Computed values

AM05 gives a (001)-oriented monoclinic HfO<sub>2</sub> surface (space group P2<sub>1</sub>/c) (5.2-Å-thick slab) a CBM depth below vacuum of 2.66 eV. In experiments on HfO2 (phase not stated), the electron affinity is 2.7 eV.